First-principles data

Calculations on ZrSHCl [No. 160] (+2.4% uniaxial deformation along [1-100], cell otherwise fixed) with rVV10 yield a ΔE vs. the undeformed cell of 4.837 meV/atom and an applied uniaxial stress (σ > 0 for tension) of 3.622 GPa. With PBEsol, we obtain for NbCuO3 [No. 12] (+3% (100) biaxial strain, out-of-plane dimension fixed) a ΔE vs. the undeformed cell of 14.81 meV/atom and a half-trace of the in-plane stress tensor (compression negative) of 5.819 GPa. Calculations on SbNO [Cc] (-0.5% biaxial strain in the (001) plane) with PBEsol yield a ΔE vs. the undeformed cell of 0.075 meV/atom and a half-trace of the in-plane stress tensor (compression negative) of -0.118 GPa. Calculations on NbAg3S2TeSe [No. 8] (biaxially strained by -2% in the (001) plane) with SevenNet-0 (machine-learned potential) yield a ΔE vs. the undeformed cell of 3.038 meV/atom and a half-trace of the in-plane stress tensor (compression negative) of -0.810 GPa.